DFT results

Q: What does DFT (r2SCAN) give for GdY3Te4I4 [Cmm2]?
A: The bulk modulus is 14 GPa.